Calculated properties

| Compound | Symmetry | Case | Method | Plasma frequency ωp of the free electrons [eV] |
|---|---|---|---|---|
| TaNb2N4 | I4/mmm | wavelength: 633, thickness: 10 | PBEsol, from the optical spectrum | 6.44 |
| TaSe3 | P21/m | - | r2SCAN, from the optical spectrum | 1.86 |
| Sr4TiTa3O12 | Im-3m | - | r2SCAN, from the optical spectrum | 4.31 |
| CuSn2S4 | Fd-3m | - | r2SCAN+rVV10, from the optical spectrum | 3.26 |